Simulation summary

[r2SCAN] LiSiON [Pca21]: formation enthalpy = -2.0 eV/atom
[HSE06] CaMg2F6 [Pnma]: formation enthalpy = -3.8 eV/atom
[PBE] orthorhombic Ba2Pt [Cmcm]: formation enthalpy = -0.5 eV/atom
[r2SCAN+rVV10] monoclinic Ag2Se3Si [C2/m]: formation enthalpy = -0.3 eV/atom
[r2SCAN+rVV10] trigonal B3N3Na2S [P321]: formation enthalpy = -1.3 eV/atom
[r2SCAN] orthorhombic K3O4V [Pnma]: formation enthalpy = -2.4 eV/atom
[r2SCAN] Ti3Ge3Sb2S [P21/m]: formation enthalpy = -0.6 eV/atom
[r2SCAN] monoclinic Pr2Pt2Y [C2/m]: formation enthalpy = -1.0 eV/atom
[vdW-DF3-opt2] cubic As4KrO6Xe [F-43m]: formation enthalpy = -1.0 eV/atom
[r2SCAN+D4] monoclinic ordered AlTe0.5Se0.5 [P21/m]: formation enthalpy = -0.6 eV/atom
[r2SCAN] hexagonal B2IrRh [P-6m2]: formation enthalpy = -0.3 eV/atom
[r2SCAN] orthorhombic antiperovskite Ba3OSi: formation enthalpy = -1.4 eV/atom